Relaxed structures from a DFT study of Mn on Ti's site at the coherent twin boundary through the cations on (111) in TiN (Fm-3m)

They can include metastable forms and reference structures, such as a clean host or a free molecule. Learned potentials proposed many of the starting structures, and made any amorphous part.

A guest at one site (MnN126Ti125, net moment 4.3 μB), relaxed in r2SCAN:
252
Lattice="8.9782 0 0 -4.4891 7.7754 0 0 0 34.3876" pbc="T T T"
Mn 1.496 0.864 1.134
Ti 5.985 3.456 1.148
Ti 1.496 6.048 1.143
Ti 4.483 0.864 1.157
Ti 7.488 0.864 1.157
Ti 0.003 3.45 1.157
Ti 2.989 3.45 1.157
Ti -1.5 6.053 1.157
Ti 4.492 6.053 1.157
N -0.025 1.742 2.393
N 3.018 1.742 2.393
N 5.985 1.728 2.371
N -1.497 4.319 2.371
N 1.496 4.32 2.369
N 4.489 4.319 2.371
N -2.993 6.882 2.393
N 0.001 6.911 2.369
N 2.992 6.911 2.369
Ti 0.008 0.005 3.577
Ti 2.985 0.005 3.577
Ti 1.496 2.583 3.577
Ti 4.515 2.607 3.603
Ti 7.456 2.607 3.603
Ti 0.005 5.186 3.582
Ti 2.988 5.186 3.582
Ti 5.985 5.153 3.603
Ti 1.496 7.77 3.582
N 1.496 0.864 4.824
N 4.488 0.863 4.823
N 7.483 0.863 4.823
N 0.001 3.455 4.823
N 2.991 3.455 4.823
N 5.985 3.456 4.847
N -1.496 6.049 4.823
N 1.496 6.048 4.825
N 4.489 6.049 4.823
Ti 0.004 1.726 6.046
Ti 2.989 1.726 6.046
Ti 5.985 1.734 6.043
Ti -1.502 4.316 6.043
Ti 1.496 4.323 6.045
Ti 4.495 4.316 6.043
Ti -2.993 6.916 6.046
Ti 0.003 6.91 6.045
Ti 2.99 6.91 6.045
N -0.001 0 7.233
N 2.993 0 7.233
N 5.985 0 7.234
N -1.494 2.591 7.235
N 1.496 2.592 7.233
N 4.487 2.591 7.235
N -2.993 5.186 7.235
N 0 5.184 7.234
N 2.993 5.184 7.234
Ti 1.496 0.864 8.527
Ti 4.489 0.864 8.527
Ti 7.482 0.864 8.527
Ti 0 3.456 8.527
Ti 2.993 3.456 8.527
Ti 5.985 3.456 8.533
Ti -1.496 6.048 8.527
Ti 1.496 6.048 8.53
Ti 4.489 6.048 8.527
N -0.001 0 9.822
N 2.993 0 9.822
N 5.985 0 9.822
N -1.495 2.591 9.822
N 1.496 2.592 9.822
N 4.488 2.591 9.822
N -2.993 5.185 9.822
N 0 5.184 9.822
N 2.993 5.184 9.822
Ti 0 1.728 11.009
Ti 2.993 1.728 11.009
Ti 5.985 1.727 11.009
Ti -1.496 4.32 11.009
Ti 1.496 4.32 11.011
Ti 4.489 4.32 11.009
Ti -2.993 6.911 11.009
Ti 0 6.911 11.011
Ti 2.993 6.911 11.011
N 1.496 0.864 12.229
N 4.489 0.864 12.23
N 7.482 0.864 12.23
N 0 3.456 12.23
N 2.993 3.456 12.23
N 5.985 3.456 12.229
N -1.497 6.047 12.23
N 1.496 6.048 12.23
N 4.489 6.047 12.23
Ti 0 0 13.468
Ti 2.992 0 13.468
Ti -1.496 2.592 13.468
Ti 1.496 2.591 13.468
Ti 4.489 2.592 13.468
Ti -2.993 5.184 13.468
Ti 0.001 5.184 13.468
Ti 2.992 5.184 13.468
Ti 1.496 7.775 13.468
N 0 1.728 14.682
N 2.993 1.728 14.682
N 5.985 1.728 14.682
N -1.496 4.32 14.682
N 1.496 4.32 14.682
N 4.489 4.32 14.682
N -2.993 6.912 14.682
N 0 6.911 14.682
N 2.993 6.911 14.682
Ti 1.496 0.864 15.898
Ti 4.489 0.864 15.898
Ti 7.482 0.864 15.898
Ti 0 3.456 15.898
Ti 2.993 3.456 15.898
Ti 5.985 3.456 15.898
Ti -1.496 6.047 15.898
Ti 1.496 6.048 15.898
Ti 4.489 6.047 15.898
N 0 0 17.123
N 2.993 0 17.123
N 5.985 0 17.123
N -1.496 2.592 17.123
N 1.496 2.592 17.123
N 4.489 2.592 17.123
N -2.993 5.184 17.123
N 0 5.184 17.123
N 2.993 5.184 17.123
Ti 0 1.728 18.347
Ti 2.993 1.728 18.347
Ti 5.985 1.728 18.347
Ti -1.496 4.32 18.347
Ti 1.496 4.32 18.347
Ti 4.489 4.32 18.347
Ti -2.993 6.911 18.347
Ti 0 6.911 18.347
Ti 2.993 6.911 18.347
N 1.496 0.864 19.563
N 4.489 0.864 19.563
N 7.482 0.864 19.563
N 0 3.456 19.563
N 2.993 3.456 19.563
N 5.985 3.456 19.563
N -1.496 6.048 19.563
N 1.496 6.048 19.563
N 4.489 6.048 19.563
Ti 0 0 20.777
Ti 2.993 0 20.777
Ti 5.985 0 20.777
Ti -1.496 2.592 20.778
Ti 1.496 2.592 20.777
Ti 4.489 2.592 20.778
Ti -2.993 5.184 20.778
Ti 0 5.183 20.777
Ti 2.993 5.183 20.777
N 0 1.728 22.015
N 2.993 1.728 22.015
N 5.985 1.728 22.015
N -1.496 4.32 22.015
N 1.496 4.32 22.015
N 4.489 4.32 22.015
N -2.993 6.911 22.015
N 0 6.911 22.015
N 2.993 6.911 22.015
Ti 1.496 0.864 23.234
Ti 4.489 0.864 23.235
Ti 7.482 0.864 23.235
Ti 0 3.456 23.235
Ti 2.993 3.456 23.235
Ti 5.985 3.456 23.234
Ti -1.496 6.047 23.235
Ti 1.496 6.048 23.234
Ti 4.489 6.047 23.235
N 0 0 24.424
N 2.993 0 24.424
N 5.985 0 24.424
N -1.496 2.592 24.424
N 1.496 2.592 24.424
N 4.489 2.592 24.424
N -2.993 5.184 24.424
N 0 5.184 24.424
N 2.992 5.184 24.424
Ti 0 1.728 25.718
Ti 2.992 1.728 25.718
Ti 5.985 1.728 25.719
Ti -1.496 4.32 25.719
Ti 1.496 4.32 25.717
Ti 4.489 4.32 25.719
Ti -2.993 6.912 25.718
Ti 0.001 6.911 25.717
Ti 2.992 6.911 25.717
N 0 0 27.013
N 2.993 0 27.013
N 5.985 0.001 27.012
N -1.497 2.592 27.011
N 1.496 2.592 27.013
N 4.489 2.592 27.011
N -2.993 5.183 27.011
N -0.001 5.183 27.012
N 2.994 5.183 27.012
Ti 1.496 0.864 28.206
Ti 4.488 0.866 28.199
Ti 7.483 0.866 28.199
Ti -0.001 3.454 28.199
Ti 2.994 3.454 28.199
Ti 5.985 3.456 28.201
Ti -1.499 6.048 28.199
Ti 1.496 6.048 28.194
Ti 4.491 6.048 28.199
N -0.001 1.728 29.421
N 2.994 1.728 29.421
N 5.985 1.728 29.419
N -1.497 4.319 29.419
N 1.496 4.319 29.418
N 4.489 4.319 29.419
N -2.993 6.911 29.421
N -0.001 6.912 29.418
N 2.994 6.912 29.418
Ti 0.002 0.001 30.66
Ti 2.991 0.001 30.66
Ti 5.985 0.002 30.658
Ti -1.495 2.591 30.66
Ti 1.496 2.589 30.66
Ti 4.487 2.591 30.66
Ti -2.993 5.186 30.66
Ti -0.001 5.183 30.658
Ti 2.994 5.183 30.658
N 1.496 0.864 31.875
N 4.489 0.864 31.874
N 7.482 0.864 31.874
N 0 3.456 31.874
N 2.993 3.456 31.874
N 5.985 3.456 31.873
N -1.496 6.048 31.874
N 1.496 6.048 31.851
N 4.489 6.048 31.874
Ti 0.001 1.727 33.095
Ti 2.992 1.727 33.095
Ti 5.985 1.727 33.092
Ti -1.495 4.32 33.092
Ti 1.496 4.338 33.069
Ti 4.488 4.32 33.092
Ti -2.993 6.913 33.095
Ti 0.016 6.902 33.069
Ti 2.977 6.902 33.069
N -1.496 2.592 34.316
N 1.496 2.628 34.291
N 4.489 2.592 34.316
N -2.993 5.184 34.316
N 0.001 5.184 34.313
N 2.992 5.184 34.313
N -1.465 7.757 34.291
N 1.496 7.774 34.313
N 4.458 7.757 34.291
